DFT results

C on N's site with added H near the interface of Si3N4 on the polar faces of GaN, 6.0 Å into the GaN from interface 2, the N face, (000-1), of GaN against Si3N4
functional: HSE06
remark: one site in one model; shallow levels aren't counted
charge state stable throughout the band gap of GaN: 0.00 e